formula	symmetry	case	theory	remark	result	observed
ZrSnS4	C2/m	two-dimensional structure, 1 layer	LAK	-	theoretical band gap 0.88 eV	-
Pt5PdSi3	C2	(100) facet, 12.3 Å film	PBE	-	density of states within about 0.2 eV of the Fermi level 0.354 states/eV per atom	-
Ge2SbAuTe5	P3m1	(11-20) facet, 6.3 Å film	PET-OMAD-S (machine-learned potential)	-	surface energy 0.43 J/m2	-
ScInAl2N4	P3m1	(11-20) surface, 8.3 Å film	r2SCAN	-	ionization energy 4.91 eV	-
InGa2BP4	P3m1	lead substituting for indium, 1 in 4	PBE	-	substitution energy 1.48 eV	-
tetragonal LaC2	I4/mmm	-	r2SCAN	-	lattice constant a 3.951 Å; lattice constant c 6.570 Å; density 5.276 g/cm³; mean distance to the nearest neighbour 1.740 Å; shortest distance between two atoms 1.290 Å	a = 3.94, c = 6.572 Å (body-centred tetragonal), density = 5.35 g/cm³ (293 K)
gamma-InSe	R3m	Ge substituting for In (site 1 of 2), 1 in 14	r2SCAN+rVV10	doubtful	net spin moment of the cell 0.484 μB; largest spin moment on one atom 0.061 μB	-
LiCaSb	P4/nmm	under +1% of biaxial strain in the (001) plane (on the ordered crystal's own axes)	PBE0@PBE	-	theoretical widest gap near the Fermi level 2.143 eV; theoretical gap between filled and empty levels 2.143 eV	-
Pr2O3	P-3m1	-	r2SCAN	-	largest spin moment on one atom 1.849 μB	-
LiPd4AgAl2	R-3m	-	vdW-DF-cx	doubtful: it includes the strain energy of another functional's geometry	energy of formation -0.64 eV/atom	-
WMoS2Se2	Pm	two-dimensional structure, 2 layers	r2SCAN+D3(BJ)	-	mean distance to the nearest neighbour 2.444 Å; height between the outermost atoms 9.829 Å; mean spacing of the layers 6.436 Å	-
NaNO2	Imm2	(110) facet, 8.9 Å film	PET-MAD-S 1.6 (machine-learned potential)	-	surface energy 0.17 J/m2	-